DFT results

PBEsol ΔSCF on r2SCAN+rVV10 geometries run on pristine GaN (10-10) facet, surface Ga atom (bonded to 3 N, and to O of the adsorbate; level with the adsorbate-free surface's top heavy atom) beside intact adsorbed O3, coverage 1.01 per nm² (remark: its lab check passed, but had no case like this; at best metastable, as a reacted form is lower) finished: Ga 2p3/2 BE shift from the substrate signal = 0.42 eV